Crystal & Case & Method & Remark & Initial-state O 1s binding-energy shift (relative to its element's mean in the defect-free film) [eV] & Initial-state O 1s binding-energy shift (relative to the same atom without the defect) [eV] \\
\hline
a-InGaZnO$_{4}$ (cooling rate 270 K/ps) & O atom (bonded to 2 Ga and 1 Zn; 3.18 Å from the defect) at interstitial H (charge -1; as H on metal; nearest metals Ga at 1.6 Å, Zn at 2.3 Å, Zn at 2.5 Å, In at 3.1 Å and Ga at 3.1 Å) & r²SCAN & not checked against measurements; a learned potential made the glass; usually not the lowest form at this charge; without the cell's charged background, about 0.2 eV higher per unit of positive charge; with the core hole its sign may differ & -0.01 & -0.10 \\
amorphous-phase Ga$_{2}$O$_{3}$ & O atom (bonded to 3 Ga; 3.78 Å from the defect) at an O vacancy (charge +2; the missing O was bonded to 3 Ga; nearest metals Ga at 2.6 Å, Ga at 2.8 Å, Ga at 2.8 Å, Ga at 3.0 Å and Ga at 3.2 Å) & r²SCAN & not checked against measurements; a learned potential made the glass; without the cell's charged background, about 0.2 eV higher per unit of positive charge; with the core hole its sign may differ & -0.31 & 0.02 \\